Calculated properties

formula	symmetry	case	functional	remark	result
Mg2 Mn1 Se3	Imm2, no. 44	spins up-up-down	LDA	-	maximum spin magnetic moment on a single atom 4.056 μ_B; E − E(FM start) -59.15 meV per Mn atom
Na3CrH6	C2/m	-1.5% biaxial strain in the (001) plane	PBEsol+SOC	-	maximum spin magnetic moment on a single atom 2.835 μ_B; max. abs. orbital moment on a single atom 0.015 μ_B
1T-VTe2	P-3m1, no. 164	+1% uniaxial strain along [0001]	HSEsol	-	maximum spin magnetic moment on a single atom 1.792 μ_B
Ni1 O2 Y1	P4/mmm, no. 123	on the lattice of LaNiO2	GGA-PBEsol	doubtful	maximum spin magnetic moment on a single atom 0.166 μ_B